Simulation summary

r2SCAN on HSE06 geometries gives the Nb–F complex (Nb_Hf–F_i) in monoclinic HfO2 in P21/c, monoclinic (charge -1, spin 1/2, about C1 symmetry, nucleus: O with 1 Nb at 2.04 Å, 2 Hf at 2.09 to 2.15 Å and 1 F at 2.26 Å, 2.04 Å from the atom with the most spin) a ¹⁷O quadrupolar coupling constant C_Q of 3.32 MHz and an atomic spin population (Voronoi partitioning) of 0.023 electrons.

r2SCAN on HSE06 geometries predicts that the Si–Si complex (Si_Al–Si_Al) in θ-Al2O3 in C2/m, monoclinic (charge +1, spin 1/2, on the Al site with 4 O at a mean 1.77 Å and the Al site with 4 O at a mean 1.77 Å, about Cs symmetry, nucleus: O with 2 Si at 1.73 Å and 1 Al at 1.88 Å, 1.73 Å from the atom with the most spin) (remark: this charge is never the stable one) has a ¹⁷O quadrupolar coupling constant C_Q of 4.81 MHz and an atomic spin population (Voronoi partitioning) of 0.127 electrons.

r2SCAN on HSE06 geometries gives Zr-site Tc in monoclinic ZrO2 in P21/c, monoclinic (charge -3, spin 1, about C1 symmetry, nucleus: O with 1 Tc at 1.98 Å and 2 Zr at 1.99 to 2.11 Å, 1.98 Å from the atom with the most spin) (remark: this charge is never the stable one; the ground state is unsure) a ¹⁷O quadrupolar coupling constant C_Q of -1.47 MHz and an atomic spin population (Voronoi partitioning) of 0.107 electrons.

r2SCAN on HSE06 geometries predicts that Si-site Tc in α-quartz SiO2 (charge 0, spin 1/2, about C2 symmetry, nucleus: O with 1 Si at 1.62 Å and 1 Tc at 1.85 Å, 1.85 Å from the atom with the most spin, mean of 2 alike) (remark: the ground state is unsure) has a ¹⁷O quadrupolar coupling constant C_Q of -4.06 MHz and an atomic spin population (Voronoi partitioning) of 0.064 electrons.

PBEsol on HSE06 geometries predicts that N on O's site next to Ti on Hf's site in HfZrO4 in Pc (polar orthorhombic phase, Hf and Zr in alternate (001) planes, charge 0, spin 1/2, on the O site with 2 Hf and 1 Zr at a mean 2.11 Å, about C1 symmetry, nucleus: O with 1 Hf at 2.05 Å, 1 Ti at 2.07 Å and 1 Zr at 2.16 Å, 2.62 Å from the atom with the most spin) (remark: this charge is never the stable one; the sign means little, as η is near 1) has a ¹⁷O quadrupolar coupling constant C_Q of 1.16 MHz.

DD-PBE0 on HSE06 geometries gives the Hf–H complex (Hf_Y–H_i) in cubic Y2O3 in Ia-3, cubic (charge -1, spin 1/2, on the Y site with 6 O at a mean 2.28 Å, about C1 symmetry, nucleus: O with 4 Y at 2.21 to 2.30 Å, 2.25 Å from the atom with the most spin) (remark: the sign means little, as η is near 1) a ¹⁷O quadrupolar coupling constant C_Q of -0.90 MHz.

r2SCAN on HSE06 geometries gives the Ga–Ti complex (Ga_Mg–Ti_Mg) in MgO (charge 0, spin 1/2, about C2v symmetry, nucleus: O with 5 Mg at 2.10 to 2.14 Å and 1 Ti at 2.11 Å, 2.11 Å from the atom with the most spin, mean of 2 alike) (remark: this charge is never the stable one) a ¹⁷O quadrupolar coupling constant C_Q of 1.09 MHz and an atomic spin population (Voronoi partitioning) of 0.034 electrons.

r2SCAN on HSE06 geometries predicts that the Fe–Li complex (Fe_Ga–Li_Ga) in beta-Ga2O3 in C2/m, monoclinic (charge -2, spin 5/2, on the Ga site with 6 O at a mean 2.00 Å and the Ga site with 6 O at a mean 2.00 Å, about C1 symmetry, nucleus: O with 2 Ga at 1.81 to 1.93 Å, 1 Fe at 2.01 Å and 1 Li at 2.28 Å, 2.01 Å from the atom with the most spin) has a ¹⁷O quadrupolar coupling constant C_Q of 4.21 MHz and an atomic spin population (Voronoi partitioning) of 0.117 electrons.